Computed values

crystal  space group  case  functional  remark  result
antiperovskite Co3PdN  -  copper-for-palladium substitution, 1 in 8  HSE  doubtful: the cell isn't fully relaxed  near-Fermi-level density of states (DOS, window half-width ≈ 0.4 eV) 0.170 states/eV per atom; electron spin polarization in an energy window around EF -63.39 %; net spin magnetic moment per cell 47.48 μ_B; maximum site-projected spin moment 2.059 μ_B
YNi3Si2  No. 194  lanthanum-for-yttrium substitution, 25% La  r²SCAN  -  near-Fermi-level density of states (DOS, window half-width ≈ 0.4 eV) 0.556 states/eV per atom